Calculated properties

Q: What does PBEsol ΔSCF on r²SCAN+rVV10 geometries give for a C atom (in CF; bonded to F, and to 3 Ru of the surface) of reacted CF2 (split into CF (on Ru) and F (on Ru)) on Ru(0001), with a quarter layer of O in hcp hollows (2×2) (coverage 0.99 per nm²) (remark: its lab check passed, but had no case like this; other products may be lower)?
A: The C 1s binding energy (referenced to the Fermi level, calibrated to one measured line) is 285.22 eV.

Q: What does PW6B95-D3(BJ)//ωB97X-D3(BJ) give for the formation of RuH(CH2CHCHCH2)Cl(CO)2 from Ru(CH2CHCHCH2)(CO)2 and HCl by gas-phase oxidative addition (remark: the same calculation in ωB97M-V missed its lab check on transition metals' reaction enthalpies; a species has a lower, rearranged form; the path may end in a higher isomer of the product)?
A: The ΔH of reaction at 298 K is -92.3 kJ mol⁻¹.

Task: estimate the r²SCAN+rVV10//rev-vdW-DF2 result for the reaction cyclo[CCCH2CHCCHCH2CH]* → cyclo[CCCH2CHCCCH2CH]* + H* on Ir(111) (remark: not checked against measurements).
Answer: reaction energy with each species adsorbed separately -0.22 eV

Task: estimate the DFT-PBEsol result for the band of the Si-H stretch of SiH3 bonded to O (the higher in wavenumber of 2 such; 2 modes per cell) at the reacting site before the step O-SiH3* + H2O → O-SiH2(OH)* + H2 (earlier: SiH3(NiPr2) binds at O-H and loses NiPr2 as HNiPr2) on α-cristobalite SiO2(101) with a single-silanol density of 4.9 nm⁻² (simulation cell of 1.6 nm²) (remark: not checked against measurements; rough, from few k-points).
Answer: per-cell infrared absorption intensity summed over x and y in the surface plane 140 km/mol

Task: estimate the DFT-PBEsol result for the band of the umbrella of SiH3 bonded to Ge (mixed with the umbrella of SiH3 bonded to Si; one mode per cell) at the reacting site after the step Si2H6(g) → SiH3* + SiH3* (at neighbouring atoms of two dimers in one row (bare Si and bare Ge)) on otherwise H-covered Si(001)-2×1 (2.4 nm² cell) (remark: not checked against measurements; the product may have lower forms; rough, from few k-points).
Answer: per-cell infrared absorption intensity summed over x and y in the surface plane 6.7 km/mol

Task: estimate the rev-vdW-DF2 result for CH3NH on the (321) surface of molybdenum.
Answer: Bader net charge Q_ads -0.50 e, Δφ on adsorption at 1.11 nm² per adsorbate -0.38 eV and wavenumber of the stiffest harmonic adsorbate mode 3339 1/cm

Q: What does ωB97M-V//ωB97X-D3(BJ) give for the gas-phase dissociation SnCl(NH2)2⁻ → SnCl(NH2) + NH2⁻ (remark: not checked against measurements)?
A: The E_diss at 0 K is 3.29 eV.

Task: estimate the PBE0-D3(BJ)//ωB97X-D3(BJ) result for the gas-phase ion-pair formation e⁻ + PtCl(CO) → PtCl⁻ + CO⁺ + e⁻ (remark: not checked against measurements).
Answer: reaction threshold energy from thermochemistry at 0 K 14.65 eV

Q: What does r²SCAN+rVV10 give for an N atom (bonded to 2 C, and to Si of the surface) of intact adsorbed pyridine on bare Si0.5Ge0.5(100), with buckled dimers (p(2×2)) (coverage 0.82 per nm²) (remark: one random arrangement of the alloy)?
A: The N–C bond length is 1.35 angstrom, the N–Si bond length to the surface is 1.89 angstrom and the vertical distance above the highest heavy atom of the adsorbate-free surface is 1.1 angstrom.

Task: estimate the r²SCAN+rVV10//rev-vdW-DF2 result for the reaction Me-amd* → CH3NC(CH3)NCH2* + H* on Al/Rh-terminated RhAl(110) (Me-amd: N,N'-dimethylacetamidinate) (remark: not checked against measurements).
Answer: reaction energy with each species adsorbed separately -0.16 eV

Q: What does r²SCAN+rVV10 give for H2 adsorbed on model native oxide of Cu: Cu2O(100), bridging OH coverage 5.6 per nm² (supercell area of 1.43 nm²)?
A: The nearest-neighbour distance from the molecule's H to surface Cu is 3.04 angstrom and the total Bader charge of the adsorbed molecule is -0.01 e.

Task: estimate the harmonic transition-state theory on optB88-vdW//rev-vdW-DF2 result for the bond scission step ScCl3* → ScCl2* + Cl* on the Al/Sc-terminated (111) facet of Al3Sc decorated with Al adatoms at 16.4 nm⁻² (A = 1.16 nm²) (remark: the same calculation in rev-vdW-DF2 missed its lab check on clean surfaces' barriers; the barrier may be too high, as the path starts above the reactants' lowest state; the surface itself rearranges; the layer rearranges into a lower form than its reference; may be too fast, as any rise to the separated fragments isn't counted).
Answer: log10 of the reactive sticking coefficient at 300 °C 0.0

Q: What does DFT-r2SCAN give for Cl on O's site in amorphous In-Zn oxide (In:Zn = 2:1) (charge -1, as a chloride ion, with two electrons trapped near it, with Cl bonded to Zn at 2.29 Å, In at 2.50 Å, Zn at 2.64 Å) (remark: a learned potential made the glass; in a larger cell the conduction band may take its electrons)?
A: The highest local vibrational mode frequency of the defect (harmonic, frozen host) is 291 1/cm and the Bader charge on that Cl atom is -0.67 e.

Q: What does DFT-r2SCAN give for I at a vacancy trap site in wolfram (Im-3m, No. 229) (remark: not checked against measurements; the small cell strains the interstitial, raising its energy)?
A: The log10 of the vacancy concentration per host atom required to trap 50% of the I at 100 °C is -175.6, the log10 of the vacancy concentration per host atom required to trap 50% of the I at 400 °C is -97.1 and the log10 of the vacancy concentration per host atom required to trap 50% of the I at 800 °C is -60.8.

Q: What does DFT-r2SCAN give for Al/Ta co-doped tetragonal HfO2 (P42/nmc) with 6.25% Al and 6.25% Ta on the cation sites (in-plane cell vectors of the polar phase's (001) plane scaled by +2% biaxial strain, own orientation of lowest energy, one special quasi-random Hf28Al2Ta2O64 cell) (remark: the same calculation in r2SCAN+rVV10 missed its lab check; the tetragonal cell is distorted, and is tetragonal only on average)?
A: The average low-frequency dielectric constant at constant strain is 32.5, the zero-frequency out-of-plane permittivity, strain-clamped, with in-plane fourfold axis is 35.5, the lowest eigenvalue of the clamped static dielectric tensor is 17.0, the intermediate principal value of the clamped static dielectric tensor is 35.0 and the largest eigenvalue of the static dielectric tensor at fixed strain is 45.5.

Task: estimate the DFT-r2SCAN result for a Ga atom (neighbours O at 1.80, 1.81, 1.84 and 1.95 Å; nearest metal Zn at 3.06 Å; 2.32 Å from the defect) at interstitial H (charge +1; as a hydroxyl; nearest metals Ga at 2.3 Å, Zn at 2.6 Å, Zn at 2.9 Å, Zn at 3.6 Å and Zn at 3.6 Å) in reduced-density amorphous InGaZnO4 (ρ = 5.53 g cm⁻³) (remark: such values missed their lab check; a learned potential made the glass; includes a lasting rearrangement of the glass).
Answer: NQCC C_Q for Ga-71 22.5 MHz and quadrupolar asymmetry 0.32

Task: estimate the DFT (LDA) result for a bilayer of WSSe (S-W-Se from the bottom) on MoSSe (Se-Mo-S from the bottom) in AbA BaB stacking (atomic planes listed from the bottom, A/B/C for anions, layers strained to share one in-plane unit cell) (remark: not checked against measurements).
Answer: computed band gap 0.90 eV

Task: estimate the r²SCAN+rVV10 result for AlN(0001) with 75% of the surface Al atoms terminated by NH2 and 25% by NH3, after replacement of 6.0 NH2/nm² with F (cell area 1.00 nm²) (remark: from a provisional projection; the polar slab has an unscreened field).
Answer: F-Al ICOHP (avg.), added F attached to 1 Al -7.28 eV and mean fluorine–aluminum bond order (ICOBI) for added fluorine bound to 1 Al 0.56

Q: What does ωB97M-V/SMD//B3LYP-D4 give for the Si–O bond-breaking reaction of water with Si(OSiH3)(OH)2-OSiH3 (a cluster mimicking SiO2) promoted by H2PO4⁻(aq) (3 additional explicit H₂O, etchant at 1 mol L⁻¹, associative reaction path) (remark: this method missed its lab check; the change with temperature is unreliable)?
A: The largest free energy barrier at 80 °C measured from the reactants or any preceding minimum is 72.9 kJ mol⁻¹, the log10 of the Eyring rate constant per bond (s⁻¹) at 80 °C and 1 M etchant is 2.1, the largest free energy barrier at 160 °C measured from the reactants or any preceding minimum is 89.3 kJ mol⁻¹ and the log10 of the Eyring rate constant per bond (s⁻¹) at 160 °C and 1 M etchant is 2.2.

Task: estimate the DD-PBE0 result for the F dopant at the O site of amorphous Ga-Zn-O with cation ratio Ga:Zn = 1:1 (O site originally coordinated by two Ga (1.84, 1.86 Å) and one Zn (1.94 Å), Fermi level at the CBM, referenced to ½F2 and ½O2) (remark: a learned potential made the glass; not checked against measurements; one site in one model).
Answer: formation energy of the defect in the +1 charge state 0.55 eV and formation energy of the defect in the -1 charge state 0.32 eV

Q: What does DFT-r2SCAN give for an O atom (bonded to 1 Ga and 2 Zn; 3.36 Å from the defect) at an O vacancy holding one H (charge -1; as H on metal; the missing O was bonded to 4 Zn; nearest metals Zn at 1.6 Å, Zn at 1.8 Å, Zn at 1.9 Å, Zn at 2.1 Å and Zn at 2.9 Å) in amorphous Ga-Zn oxide (Ga:Zn = 1:2) (remark: such values missed their lab check; a learned potential made the glass; it may ionize in a larger cell; metals trap two of the electrons, and in HSE06 such forms are almost never as stable as charge +1)?
A: The ¹⁷O QCC (C_Q) is 4.56 MHz and the quadrupolar asymmetry is 0.31.

Q: What does rev-vdW-DF2 give for c-[CH2CH2CHCHCH2CHCHCH]* + O* → c-[CH2CHCHCHCH2CHCHCH]* + OH* on Rh(111) (remark: a lower path, on which other bonds change too, may exist)?
A: The C-H bond length in the transition state (breaking bond) is 1.40 angstrom, the r(H···O) of the newly forming bond in the transition structure is 1.43 angstrom, the magnitude of the imaginary frequency at the transition state in the rigid-slab approximation is 1421 1/cm, the net Bader charge of the adsorbate at the transition state is -0.78 e and the zero-point energy contribution to the forward activation barrier is -0.15 eV.

Q: What does DFT (LDA) give for a superlattice of alternating (111) layers of perovskite SrTiO3 and BaTiO3 (alternating 1 and 1 cation layers, zero stress, space group R3m, pseudocubic axes with a ≤ b ≤ c) (remark: the same calculation in PBEsol on the r2SCAN+rVV10 structure missed its lab check)?
A: The optical dielectric constant along the a axis is 6.35, the high-frequency relative permittivity ε_∞ in the b direction is 6.35 and the cc component of the high-frequency dielectric tensor ε_∞ is 6.35.

Q: What does scalar-relativistic r²SCAN give for an isolated pair of neutral Co and Zn atoms (lowest electronic state found, spin-unrestricted)?
A: The total spin squared ⟨S²⟩ at an interatomic distance of 1.2 Å is 0.77, the total spin squared ⟨S²⟩ at an interatomic distance of 1.3 Å is 0.77, the total spin squared ⟨S²⟩ at an interatomic distance of 1.4 Å is 3.79, the total spin squared ⟨S²⟩ at an interatomic distance of 1.5 Å is 3.79, the total spin squared ⟨S²⟩ at an interatomic distance of 1.6 Å is 3.79 and the total spin squared ⟨S²⟩ at an interatomic distance of 1.8 Å is 3.80.

Q: What does r²SCAN with semicore states give for an O atom (bonded to 3 In and 1 Zn at 2.08 to 2.40 Å) in amorphous In-Zn-O with In:Zn = 1:2 (pristine structure from quench run 2) (remark: such values missed their lab check; a learned potential made the glass)?
A: The ¹⁷O QCC (C_Q) is 2.64 MHz.

Q: What does ωB97M-V//ωB97X-D3(BJ) give for the breakup of the free negative ion TiHCl3⁻ into TiCl3⁻ and H fragments (remark: not checked against measurements; unsure, as CCSD(T) disagrees)?
A: The E_diss at 0 K is 2.54 eV.

Q: What does rev-vdW-DF2 give for OH on θ-TaN(0001) with a full NH layer in place of the next N layer (molecular adsorbate, areal density 1.12 nm⁻²) (remark: an idealized termination; at best metastable, as a reacted form is lower in r2SCAN+rVV10; a bond of the surface opens)?
A: The shortest bond from adsorbate O to surface Ta is 1.97 angstrom.

Q: What does r²SCAN+rVV10 give for a t-Hf0.5Zr0.5O2 (110) slab in vacuum (P42/nmc, 3 cation layers) (bare slab with cations ordered in alternating Hf and Zr planes, Miller indices for a 3.6 × 3.6 × 5.2 Å cell) (remark: not checked against measurements; the film left that phase as it relaxed, and what it became depends on the search)?
A: The average bond length in cation layer 1 from the surface (averaged over both surfaces) is 2.037 angstrom and the average bond length in cation layer 2 from the surface (averaged over both surfaces) is 2.070 angstrom.

Q: What does LAK ΔSCF on r²SCAN geometries give for a Ga atom (neighbours O at 1.82, 1.83 and 1.85 Å; H at 1.68 Å; nearest metal Zn at 2.91 Å; 1.68 Å from the defect) at an O vacancy holding one H (charge +1; as H on metal; the missing O was bonded to 1 Ga and 2 Zn; nearest metals Ga at 1.7 Å, Zn at 1.9 Å, Zn at 2.9 Å, Ga at 3.4 Å and Zn at 3.4 Å) in In-Ga-Zn oxide (amorphous, 1:1:4 metal atomic ratio) (remark: not checked against measurements; a learned potential made the glass; without the cell's charged background, about 0.2 eV higher per unit of positive charge)?
A: The Ga 2p core-level binding energy shift relative to the Ga average in the defect-free film is 0.59 eV.

Task: estimate the ωB97M-V/SMD//B3LYP-D4 result for the second intermediate in the aqueous cleavage of the Si-Ge bond of SiH2(OH)-GeH3 (a cluster model of SiGe) by water (3 further explicit waters, in pure water, associative path; at this point: with the bond broken and a new group on the center).
Answer: IAO partial charge of the central Si 1.40 e and IAO partial charge of the leaving germanium atom -0.28 e

Q: What does scalar-relativistic r²SCAN give for an isolated pair of neutral Ne and Lu atoms (lowest electronic state found)?
A: The ΔE from the lowest to the next-lowest electronic configuration found at R = 2.2 Å is 0.05 eV, the ΔE from the lowest to the next-lowest electronic configuration found at R = 2.4 Å is 0.01 eV, the ΔE from the lowest to the next-lowest electronic configuration found at R = 2.6 Å is 0.04 eV, the ΔE from the lowest to the next-lowest electronic configuration found at R = 2.8 Å is 0.05 eV, the ΔE from the lowest to the next-lowest electronic configuration found at R = 3 Å is 0.04 eV and the ΔE from the lowest to the next-lowest electronic configuration found at R = 3.25 Å is 0.03 eV.

Task: estimate the r²SCAN + Boltzmann transport with a constant mean free path result for ZrNiAl (P-62m, No. 189) (crystal structure from r2SCAN) (remark: this method missed its lab check; so anisotropic that a polycrystal's value can lie far from the mean).
Answer: ordinary low-field Hall coefficient R_H for B ∥ a at 295 K (negative for electrons) -0.772 ×10⁻¹⁰ m³/C, R_H (ordinary, B → 0, B ∥ c, T = 295 K, negative if electron-like) 73.9 ×10⁻¹⁰ m³/C and ordinary Hall coefficient R_0 in the weak-field limit at 295 K, averaged over directions (negative for electron-like carriers) 24.1 ×10⁻¹⁰ m³/C